Computed values

At the PBEsol at r2SCAN's lattice level, an interstitial hydrogen atom paired with a missing oxygen atom in polar orthorhombic hafnium oxide in Pca2_1, no. 29 (charge +1, at a 3-fold site of O, C1 symmetry, local vibrational mode: the 2nd highest of 3) (remark: the H fills the vacancy) shows a harmonic vibrational frequency of 954 1/cm.
According to HSE06, a carbon atom occupying an oxygen lattice site in B1 magnesium oxide (q = +4, C displaced from the lattice site on relaxation, similar to a vacancy–interstitial complex) has a length of each of the 3 shortest C–O contacts, counting neighbors of C and of its unrelaxed position of 1.45 Å, a C–O stretching force constant for the 3 nearest O atoms among the neighbors of C and of its initial site of 12.4 eV/Å², a length of each of the 3 shortest C–Mg contacts, counting neighbors of C and of its unrelaxed position of 2.12 Å, a C–Mg stretching force constant for the 3 nearest Mg atoms among the neighbors of C and of its initial site of 7.9 eV/Å², an interatomic distance between C and the 4th nearest of the magnesium atoms neighboring it or its starting position of 2.20 Å and a C–Mg stretching force constant for the 4th nearest Mg among the neighbors of C and of its initial site of 6.4 eV/Å².
At the ωB97M-V/SMD//B3LYP-D4 level, the first transition state in the aqueous cleavage of the Si-Si bond of SiH2(OH)-SiH2SiH3 (a cluster model of silicon) by water (3 further explicit waters, in pure water, direct path with no adduct; at this point: Si-O forms, Si-Si breaks and H transfer) shows a Si(central)–Si(leaving) Wiberg index of 0.28, an intrinsic atomic orbital partial charge on the central silicon atom of 1.27 e, an IAO charge q(Si) of the leaving atom of -0.30 e and a Wiberg index of the developing Si···O bond of 0.64.
According to LAK on r2SCAN geometries, a Ga atom (bonded to 5 O and 1 H; to 6 O without the defect; 1.99 Å from the defect) at an O vacancy holding one H (charge +1; as H on metal; the missing O was bonded to 3 Ga; nearest metals Ga at 1.8 Å, Ga at 2.0 Å, Ga at 2.1 Å, Ga at 2.8 Å and Ga at 3.4 Å) in amorphous In-Ga-Zn-O (In:Ga:Zn = 1:4:1) (remark: such values missed their lab check; a learned potential made the glass) has a C_Q(⁷¹Ga) of 16.5 MHz.
At the r2SCAN+rVV10 level, polar Pca2₁ ZrO2 containing Lu on 6.25% of cation sites together with compensating O-site vacancies on 1.56% of O sites (zero stress, one Zr30Lu2O63 special quasirandom structure (SQS)) shows a Bader charge of Lu (average) of 2.21 e, a Bader charge of Zr (average) of 2.69 e and a Bader charge of O (average) of -1.35 e.
At the PBEsol ΔSCF on r2SCAN+rVV10 geometries level, a surface O atom (bonded to H and Si, and to Ga of the adsorbate; donating an H bond to O; level with the adsorbate-free surface's top heavy atom) beside intact adsorbed GaEt3 on α-cristobalite SiO2 (101) with silanol number α_OH = 4.9 nm⁻² (single silanols) (0.61 nm⁻² coverage) (remark: its lab check passed, but had no case like this) shows a BE(O 1s) relative to E_vac of the surface prior to adsorption (single-line experimental calibration) of 538.65 eV and a XPS chemical shift of O 1s from the substrate component of 0.71 eV.
At the r2SCAN+rVV10 level, polar orthorhombic ZrO2 with Ge substituting for 6.25% of the cations ((001) layer biaxially strained by +2%, one Zr30Ge2O64 quasirandom cell, no configurational averaging) (remark: not checked against measurements) shows a direction-averaged clamped-strain static permittivity of 29.4, a κ along the surface normal of the film (static, fixed strain) of 32.6, a direction-averaged optical permittivity of 4.97, a clamped static relative permittivity along a (long axis) of 21.0, a clamped static relative permittivity along b of 34.6 and a low-frequency dielectric constant along [001], the polar axis, at constant strain of 32.6.
According to r2SCAN + T-matrix and Boltzmann transport, a substitutional zinc atom in diamond cubic silicon in Fd-3m, no. 227 (q = -2, no scattering by free electrons or holes) (remark: this method missed its lab check on dopants that give free carriers) has a n_defect for a 10% reduction in κ_L at 300 K of 5.9e+18 cm^-3 and a n_defect for a 50% reduction in κ_L at 300 K of 1.3e+20 cm^-3.
At the transition-state theory with Eckart tunneling on ωB97M-V//ωB97X-D3(BJ) level, the gas-phase ligand exchange via proton transfer TiI4 + CH3CH(CH3)OH → Ti(CH3CH(CH3)O)I3 + HI (remark: this method missed its lab check on rates) shows a log10(k_∞/cm³ molecule⁻¹ s⁻¹) at 100 °C of -16.5, a log10(k_∞/cm³ molecule⁻¹ s⁻¹) at 200 °C of -16.2, a log10(k_∞/cm³ molecule⁻¹ s⁻¹) at 300 °C of -15.9 and a log10(k_∞/cm³ molecule⁻¹ s⁻¹) at 400 °C of -15.7.
According to a collision-limit estimate on PBE0-D3(BJ), the gas-phase reaction BiH2Me → BiH2 + Me (remark: not checked against measurements) has a log10 of an upper bound on the high-pressure rate constant in s⁻¹ at 200 °C of -4.8, a log10 of an upper bound on the high-pressure rate constant in s⁻¹ at 300 °C of -0.9 and a log10 of an upper bound on the high-pressure rate constant in s⁻¹ at 400 °C of 1.8.
According to r²SCAN, an O atom (bonded to 3 In and 2 Zn; 3.44 Å from the defect) at interstitial H (charge +1; as a hydroxyl; nearest metals Zn at 2.3 Å, Zn at 2.4 Å, In at 2.4 Å, Zn at 2.4 Å and In at 2.8 Å) in a-In-Zn-O (cation ratio In:Zn = 1:2) (remark: such values missed their lab check; a learned potential made the glass) has a C_Q (e²qQ/h) of ¹⁷O of 2.18 MHz and an EFG asymmetry parameter η of 0.64.
According to LDA, polar Pca2₁ ZrO2 containing Al on 6.25% of cation sites together with compensating O-site vacancies on 1.56% of O sites ((111) thin film under -1% epitaxial strain, equal biaxial, one Zr30Al2O63 SQS supercell, single-domain, Cartesian 1 along the longest lattice vector of the polar cell, 3 along +P with fluorite as the zero of polarization) (remark: not checked against measurements; functionals disagree widely) has an effective piezoelectric coefficient d33,f of a clamped film along the film normal of -17.76 pm/V.
According to r²SCAN, an osmium atom occupying a zirconium lattice site in baddeleyite (zirconia) (total magnetic moment 0 μB for q = -2 and 1 μB for q = -3, metastable configuration at q = -2) (remark: a lower electronic state was found; one charge is never the lowest (negative U); the host also self-traps holes; from an extrapolated curve; such barriers missed their lab check, and real ones can be far lower) has a classical h⁺ capture barrier (CCD curve crossing, q_initial = -3) of 1.45 eV.
According to ωB97M-V//ωB97X-D3(BJ), gaseous SO2(OH) (name: hydroxodioxosulfur) has a cation relaxation energy (E_relaxed − E_neutral geometry) of -1.37 eV and a ΔE_relax (anion, neutral geometry → anion geometry) of -0.86 eV.
At the optB88-vdW//rev-vdW-DF2 level, the elementary step MoOBr* + * → MoO* + Br* on Mo(321) (remark: the same calculation in rev-vdW-DF2 missed its lab check) shows an energy barrier for the surface reaction from the adsorbed initial state of 0.04 eV.
According to a mean-field microkinetic model on rev-vdW-DF2 (worse than guessing on published processes), thermal ALD of WSi2 on Si-terminated tetragonal WSi2(112) from W(CH3)6, then SiHCl3, then H2 (doses: 10 Pa for 2 s then 100 Pa for 10 s then 100 Pa for 10 s, with 5 s purges) (remark: this model missed its lab check; growth from the precursor alone may be false; the model has no sink for the precursor's carbon, so any that stays limits growth; saturation is unsure, as dense layers rebuild the surface; self-limited growth, off the film's composition, with solid C favoured) has a net number of Si atoms deposited per unit area per cycle at 400 °C of 0.20 atoms/nm² and a net number of W atoms deposited per unit area per cycle at 400 °C of 1.4 atoms/nm².
At the ωB97X-D3(BJ) level, gaseous SeBr3⁺ (singlet, cation of: selenium tribromide) shows a zero-point energy of 0.084 eV.
At the r²SCAN level, a Ga atom (bonded to 5 O; 3.39 Å from the defect) at an O vacancy holding one H (charge +1; as H on metal; the missing O was bonded to 3 In; nearest metals In at 1.9 Å, In at 2.2 Å, In at 2.3 Å, Ga at 2.9 Å and Ga at 3.5 Å) in amorphous InGaZnO4 cooled from the melt at 3 K/ps (remark: such values missed their lab check; a learned potential made the glass) shows a C_Q(⁷¹Ga) of 8.7 MHz and an EFG asymmetry parameter η of 0.80.
According to LAK, zeta-Fe2N-type divanadium carbide (r2SCAN-relaxed structure, a < c < b) has a G/A (ballistic) across (111) of 0.376 ×10¹⁵ S/m².
According to r²SCAN, Ti_Ni at the Σ3 (112)[1-10] STGB in CsCl-type NiAl (lowest-energy site, one solute atom per 0.80 nm²) has a shortest Ti-Al distance from the solute of 2.52 Å, a shortest Ti-Ni distance from the solute of 2.72 Å, a Bader charge on the Ti solute atom of 0.96 e, a Hirshfeld-projected local moment on the Ti impurity atom of 0.00 μB and an atomic volume of the Ti solute (Voronoi) of 13.3 Å3.
According to RPBE on rescaled r2SCAN geometries, a freestanding [2-1-10]-oriented nanowire, 1.09 nm in diameter, of tungsten carbide in P-6m2, no. 187 (wire stoichiometry W13C13, 26 atoms in the 1D unit cell) (remark: functionals differ widely on its moments; its moments gain little, and may vanish with more k-points; another spin state competes) has a maximum magnetic moment per atomic site of 0.09 μB, a minimum local magnetic moment (negative if antiparallel to the largest) of -0.02 μB and a signed sum of atomic magnetic moments in the 26-atom cell of 0.29 μB.
According to r2SCAN+rVV10//rev-vdW-DF2, the elementary step COH* → OH* + C* on the silicon-terminated (011) surface of PtSi (indexed with b < a < c) (remark: not checked against measurements; the surface itself rearranges) has a ΔE_rxn (species adsorbed separately) of -0.86 eV.
According to HISS + transition-state theory with r2SCAN prefactors, O-site vacancy in amorphous quaternary In–Ga–Zn–O, In:Ga:Zn = 3:1:2 (structure 5, 168 atoms per cell) (remark: a learned potential made the glass; not checked against measurements; the highest saddle's energy is only estimated) has a trap-limited defect diffusivity at 100 °C as log10(D in cm²/s), E_F at the CBM, trapping in charge state 0 of -18.3, a trap-limited defect diffusivity at 200 °C as log10(D in cm²/s), E_F at the CBM, trapping in charge state 0 of -14.7, a trap-limited defect diffusivity at 300 °C as log10(D in cm²/s), E_F at the CBM, trapping in charge state 0 of -12.4 and a trap-limited defect diffusivity at 400 °C as log10(D in cm²/s), E_F at the CBM, trapping in charge state 0 of -10.7.
At the r²SCAN level, complex of one oxygen vacancy and 2 hydrogen atoms near the a-HfO2/a-In3GaZn2O8 interface (6.4 Å from interface 1 on the amorphous In3GaZn2O8 side) (remark: one site in one model; a lower structure may be missing; the passivant doesn't stay bonded at the defect; not checked against measurements) shows a total detachment energy of 2 H to free atoms, Fermi level at the valence band edge of amorphous In3GaZn2O8 of 7.91 eV, an energy required to remove 2 H as free atoms, with E_F at the mid-gap of amorphous In3GaZn2O8 of 6.73 eV and an E_bind(2 H) referenced to free atoms, positive for binding, at E_F = E_C of a-In3GaZn2O8 of 5.55 eV.
At the PBE0-D3(BJ)//ωB97X-D3(BJ) level, the reaction BOCl(g) + e⁻ → BO⁺(g) + Cl⁻(g) + e⁻ (remark: not checked against measurements) shows a reaction threshold energy from thermochemistry at 0 K of 14.88 eV.
At the rev-vdW-DF2 level, the elementary step CHCHCHCHC* + * → CCHCHCHC* + H* on Ru(10-11) shows a TS C···H distance (bond cleavage) of 1.63 Å, a rigid-slab imaginary frequency at the first-order saddle point, given as a positive number of 782 1/cm, a net atomic Bader charges summed over the adsorbate in the transition state of -1.08 e and a ZPVE correction to the forward barrier height of -0.11 eV.
At the transition-state theory on rev-vdW-DF2//r2SCAN+rVV10 level, the reaction SiMe3(NHSiMe3) → C6H18NSi2* + H* (by C-H scission; SiMe3(NHSiMe3) = hexamethyldisilazane) on clean (110) facet of W (lateral cell area 1.13 nm², under 10 Pa of gas) (remark: this method missed its lab check on sticking probabilities) shows an Arrhenius activation energy for reaction from the adsorbed state (250 °C) of 0.18 eV, a log10[k(250 °C)/s⁻¹] for the adsorbed precursor state reacting of 10.7, a decadic logarithm of the reverse reaction rate constant, k in s⁻¹, at 250 °C of -2.6 and a log10 of the reactive sticking probability at 250 °C of -1.9.
At the RPBE//rev-vdW-DF2 level, CH3C(CH2)NC(CH3)NCCH3 on Ni-terminated δ-Ni2Si(100), axes b < a < c (remark: the same calculation in rev-vdW-DF2 missed its lab check) shows an energy of formation from CH4(g), NH3(g) and H2(g) of 9.45 eV.
According to TASK on r2SCAN geometries, InP:Si (F-43m, N_Si = 3.1×10²⁰ cm⁻³, 1.56% of In sites) (neutral dopant repeated periodically, cell clamped at the dopant-free r2SCAN+rVV10 lattice, SO coupling ignored) (remark: the same calculation in HSE06 missed its lab check) has a computed Δ(E_C − E_V) on doping for the host-like band edges of -0.070 eV.
According to r2SCAN+rVV10, an interstitial ruthenium atom in indium antimonide-I (remark: the spin is unsure; a lower state may be missing; the guest may have taken a host atom's site) has a number of unpaired electrons in the +1 charge state of 1 and a local magnetic moment on the Ru atom in charge state +1, within its PAW sphere of 0.62 μB.
At the ωB97M-V//ωB97X-D3(BJ) level, gaseous Ni(OH) (name: hydroxonickel) shows a Ni 3d component of the MO emptied upon vertical ionization of 66 %, a Ni 4s component of the MO emptied upon vertical ionization of 30 % and a r_rms (ionized orbital, vertical ionization) of 1.1 Å.
According to PBEsol + Boltzmann transport with a constant relaxation time, C15 ZrNi2 (r²SCAN geometry) (remark: the same calculation in r2SCAN missed its lab check on Hall coefficients for a constant mean free path; the lattice has imaginary phonons at 295 K in one or more functionals; the mean Hall coefficient's sign depends on the scattering that is assumed) has an ordinary Hall coefficient R_0 in the weak-field limit at 295 K (negative for electron-like carriers) of 1.60 ×10⁻¹⁰ m³/C.